First-principles data

According to DFT (r2SCAN), La4O4TeSe [P4/mmm, #123] has a bulk modulus B of 73 GPa.